Computed values

Crystal & Symmetry & Case & Functional & Remark & Calculated band gap E$_{g}$ [eV] \\
\hline
inverse Heusler Fe2CoSi & F-43m & +3% biaxial strain in the (001) plane, other dimensions held & LDA & - & 0.00 \\
Bi$_{2}$Eu$_{3}$ & R$\bar{3}$c, no. 167 & - & PBEsol+SOC & - & 0.00 \\
TiZr$_{2}$S$_{3}$Se$_{3}$ & R3, no. 146 & uniaxial [11$\bar{2}$0] strain of -1% & rev-vdW-DF2 & doubtful: the gap is so narrow that the bands may be crossed or inverted & 0.05 \\
ZnMgCaSi$_{2}$ & I$\bar{4}$m2, no. 119 & - & HISS & - & 0.00 \\
K$_{5}$CsSb$_{2}$ & P3m1, no. 156 & - & revPBE0 & - & 1.50 \\
RbGaBr6 & P1 & - & evGW0@r2SCAN & - & 5.48 \\
Zn4TeSSe2 & P1 & - & HSE06 & - & 1.86 \\
Pd$_{2}$Fe$_{5}$Cr & I4/mmm, no. 139 & - & rVV10 & doubtful & 0.00 \\
Al$_{4}$Ag$_{3}$ & R$\bar{3}$m, no. 166 & - & vdW-DF2 & - & 0.00 \\
CSe$_{2}$ & Pa$\bar{3}$, no. 205 & - & DD-RSH-CAM & - & 4.87 \\
Li3NbS2Se2 & Cmm2 & - & HSE06 & - & 3.44 \\
InRh$_{2}$Mn & P4/mmm, no. 123 & - & HSE06 & - & 0.00 \\